First-principles data

PtNi [P-3m1]; DFT-PBEsol; bare c-axis plasma frequency ωp,c 5.778 eV; directionally averaged resistivity–mean free path product 5.309 10⁻¹⁶ Ω m²; ρλ perpendicular to the c-axis 5.182 10⁻¹⁶ Ω m²; c-axis resistivity–mean free path product 5.584 10⁻¹⁶ Ω m²